Q: What does DFT (PBEsol) give for the (0 1 0) facet of scandium hafnium selenide Sc2HfSe4 (Cmmm)?
A: The E_surf is 0.48 J m⁻².